Formula & System & Functional & Remark & Solute segregation energy at the fracture surface, lowest-energy site of both surfaces, relative to a substitutional site in bulk Ir (negative means attraction to the surface) [eV] \\
\hline
O segregated at the Σ7 (321)[-111] symmetric tilt grain boundary in fcc Ir & 0.83 nm² per solute atom & r2SCAN & not checked against measurements & -4.38 \\